compound  space group  case  method  remark  formation energy E$_{f}$ [eV]
Sc$_{10}$Ge$_{4}$N$_{3}$  I4/mmm  neutral N-site vacancy (site 2 of 2), 34 atoms per supercell, pure elements as reference  DFT (PBEsol)  -  4.6
Pb$_{6}$SeTe$_{5}$  Pmmm  neutral Pb-site vacancy (site 2 of 4), 24 atoms per supercell, pure elements as reference  BEEF-vdW  doubtful: it includes the strain energy of another functional's geometry  1.9
Ba$_{2}$BiNbO$_{6}$  R3  neutral O-site vacancy (3-fold site), 30 atoms per supercell, pure elements as reference  hybrid DFT (HSE06)  doubtful: it includes the strain energy of another functional's geometry  3.5
In$_{6}$NPAs$_{4}$  Pm  neutral As interstitial, 24 atoms per supercell, pure elements as reference  DFT (PBEsol)  doubtful: the cell isn't fully relaxed  1.1
Pt$_{6}$AgIn  P4/mmm  neutral Pt-on-In antisite defect, 32 atoms per supercell, pure elements as reference  hybrid DFT (HSE06)  doubtful: it includes the strain energy of another functional's geometry  1.9
ordered In$_{0.375}$Ga$_{0.125}$Al$_{0.5}$N  P3m1  neutral Al-site vacancy (site 2 of 4), 48 atoms per supercell, pure elements as reference  DFT (PBEsol)  -  8.6
ScAuGa  P-6m2  neutral Au-on-Ga antisite defect, 36 atoms per supercell, pure elements as reference  r2SCAN+SOC  doubtful: it includes the strain energy of another functional's geometry  0.3
SrPt$_{2}$O$_{6}$  P-31m  neutral Pt interstitial, 27 atoms per supercell, pure elements as reference  DFT (PBEsol)  -  -1.1
InGa$_{2}$P$_{3}$  Pmn2$_{1}$  neutral In-on-Ga antisite defect (site 2 of 2), 24 atoms per supercell, pure elements as reference  GAM  -  0.7
BeCdZn$_{2}$S$_{4}$  R3m  neutral Cd-on-Zn antisite defect (site 2 of 2), 32 atoms per supercell, pure elements as reference  optPBE-vdW  doubtful: it includes the strain energy of another functional's geometry  0.9
Li$_{5}$AlS$_{4}$  P2$_{1}$/m  neutral Al-on-S antisite defect (site 2 of 3), 40 atoms per supercell, pure elements as reference  DFT (r2SCAN)  -  6.4
Y$_{3}$Si  Pnma  neutral Y-site vacancy (14-fold site), 32-atom cell, Y-rich growth conditions  DFT (PBEsol)  -  2.7
ordered InSe$_{0.875}$S$_{0.125}$  P3m1  neutral S-on-Se antisite defect (site 7 of 7), 48 atoms per supercell, pure elements as reference  r2SCAN+D3(BJ)-ATM  doubtful: it includes the strain energy of another functional's geometry  -0.2
Hf$_{5}$TiN$_{6}$  P-6m2  neutral Ti-on-Hf antisite defect (site 1 of 3), 48 atoms per supercell, pure elements as reference  r2SCAN+SOC  doubtful: it includes the strain energy of another functional's geometry  0.2
Sc4RuCo  I422  neutral Sc-on-Co antisite, 24-atom cell, from the pure elements  BEEF-vdW  doubtful: it includes the strain energy of another functional's geometry  2.0
FeAlF$_{6}$  P-31c  neutral Fe-on-Al antisite defect, 48 atoms per supercell, pure elements as reference  DFT (r2SCAN)  doubtful: two programs disagree under PBEsol  5.2